First-principles data

r2SCAN meta-GGA predicts that Ba2Fe4AsP3 (space group Amm2) has a NN Fe–P separation of 2.32 Å, a NN Fe–As separation of 2.42 Å, a NN Ba–As separation of 3.32 Å and a NN Ba–P separation of 3.34 Å.
r2SCAN meta-GGA gives CePaSi2O8 (space group I-4m2, #119) a NN Si–O separation of 1.63 Å, a NN Pa–O separation of 2.29 Å and a NN Ce–O separation of 2.35 Å.
r2SCAN meta-GGA gives Ce6B2C3Br3 (space group P2/m) a NN B–C separation of 1.52 Å, a NN Ce–C separation of 2.39 Å and a NN Ce–Br separation of 3.19 Å.
r2SCAN meta-GGA gives the Mg-Zr-Ag compound Mg4ZrAg (space group P4/mmm, #123) a NN Mg–Ag separation of 2.84 Å, a shortest Mg–Mg bond length of 3.09 Å and a NN Mg–Zr separation of 3.12 Å.
r2SCAN meta-GGA gives the Co-Rh-Pd compound Co4RhPd (space group F-43m, #216) a shortest Co–Co bond length of 2.34 Å, a NN Co–Pd separation of 2.75 Å and a NN Co–Rh separation of 2.75 Å.
r2SCAN meta-GGA predicts that the Hf-Ta-Ru compound Hf3TaRu4 (space group P4/mmm, #123) has a NN Ta–Ru separation of 2.74 Å and a NN Hf–Ru separation of 2.78 Å.
r2SCAN meta-GGA gives the strontium platinum gold silicide Sr2Pt3AuSi4 (space group P-4m2, #115) a NN Pt–Si separation of 2.46 Å, a NN Au–Si separation of 2.54 Å and a NN Sr–Si separation of 3.26 Å.
r²SCAN+rVV10 gives RbTlGeS3 (space group C2/m) a NN Ge–S separation of 2.16 Å, a NN Tl–S separation of 2.96 Å and a NN Rb–S separation of 3.34 Å.
r²SCAN+rVV10 predicts that Y4PSe2 (space group R-3m, #166) has a NN Y–P separation of 2.76 Å and a NN Y–Se separation of 2.90 Å.
r2SCAN meta-GGA gives the francium potassium mercury fluoride Fr3KHg2F9 (space group P-3m1, #164) a NN Hg–F separation of 2.19 Å, a NN K–F separation of 2.54 Å and a NN Fr–F separation of 3.23 Å.
r2SCAN meta-GGA gives the barium magnesium zinc germanide Ba2MgZn4Ge3 (space group P-4m2, #115) a NN Zn–Ge separation of 2.60 Å, a NN Mg–Zn separation of 2.72 Å and a NN Ba–Ge separation of 3.38 Å.
r²SCAN+rVV10 gives La4SbS3 (space group Pmmm) a NN La–S separation of 2.91 Å and a NN La–Sb separation of 3.04 Å.
r2SCAN meta-GGA gives the zirconium tantalum carbide Zr4TaC4 (space group I4/m, #87) a NN Zr–C separation of 2.21 Å and a NN Ta–C separation of 2.23 Å.
r2SCAN meta-GGA gives the copper rhenium fluoride CuReF6 (space group Cc, #9) a NN Re–F separation of 1.91 Å and a NN Cu–F separation of 1.93 Å.
r²SCAN+rVV10 predicts that Na2SbBr5 (space group C2, #5) has a NN Sb–Br separation of 2.65 Å and a NN Na–Br separation of 2.87 Å.
r²SCAN+rVV10 predicts that C17H16O2 (space group P-1, #2) has a NN H–O separation of 1.01 Å, a NN C–H separation of 1.08 Å, a NN C–O separation of 1.24 Å and a shortest C–C bond length of 1.39 Å.
r²SCAN+rVV10 gives FrI2F (space group P4/mmm, #123) a NN I–F separation of 2.60 Å and a NN Fr–F separation of 3.12 Å.
r²SCAN+rVV10 gives SrCaY4S8 (space group R3m) a NN Y–S separation of 2.61 Å, a NN Ca–S separation of 2.67 Å and a NN Sr–S separation of 2.89 Å.
r2SCAN meta-GGA predicts that CsRbK2V2O7 (space group C2/m, #12) has a NN V–O separation of 1.68 Å, a NN Rb–O separation of 2.75 Å, a NN K–O separation of 2.86 Å and a NN Cs–O separation of 2.90 Å.
r2SCAN meta-GGA gives CaP4O11 (space group P2_1/c, #14) a NN P–O separation of 1.46 Å and a NN Ca–O separation of 2.28 Å.
r²SCAN+rVV10 gives In3(BF4)F2 (space group Cmcm, #63) a NN B–F separation of 1.39 Å and a NN In–F separation of 2.42 Å.
r²SCAN+U+rVV10 gives CoSb2O3Cl2 (space group P-1, #2) a NN Sb–O separation of 1.99 Å, a NN Co–O separation of 2.00 Å and a NN Co–Cl separation of 2.39 Å.
r2SCAN meta-GGA predicts that the V-Fe-Rh compound VFeRh2 (space group P4/mmm, #123) has a NN Fe–Rh separation of 2.63 Å and a NN V–Rh separation of 2.63 Å.
r2SCAN meta-GGA gives the francium potassium silver fluoride Fr2KAgF6 (space group Fm-3m, #225) a NN Ag–F separation of 2.08 Å, a NN K–F separation of 2.56 Å and a NN Fr–F separation of 3.30 Å.